[DFT-HSE06] monoclinic Gd12Ta3AsO28 in C2/m: calculated energy band gap = 5.07 eV
[r2SCANh] triclinic Mg8Cd8O15Se in P1: calculated energy band gap = 2.39 eV
[DFT-HSE06] Ba2SnTe3 in Pnma: calculated energy band gap = 0.99 eV
[DFT-HSE06] rhombohedral Sr6CdHf(BO3)6 in R-3: calculated energy band gap = 6.01 eV
[DD-r2SCANH with spin-orbit coupling] tetragonal Sr3SiO5 in I4/mcm: calculated energy band gap = 7.19 eV
[DFT-HSE06] cubic ordered Mg0.75Cd0.25S in P-43m: calculated energy band gap = 3.83 eV
[DFT-HSE06] monoclinic ordered V3As0.2P12.8 in C2: calculated energy band gap = 0.00 eV
[DFT-HSE06] hexagonal LuYO3 in P63/mmc: calculated energy band gap = 4.81 eV
[DFT-HSE06] Bi2Ti2O7 in Fd-3m: calculated energy band gap = 3.92 eV; vs experiment: band gap 3.0 eV
[DFT-PBEsol] tetragonal CaRh4Ge6 in I-42m: calculated energy band gap = 0.00 eV
[DD-r2SCANH with spin-orbit coupling] monoclinic Ba2GeSe4 in P21/m: calculated energy band gap = 2.79 eV
[DFT-HSE06] monoclinic Cs2GeSe4 in C2/m: calculated energy band gap = 2.58 eV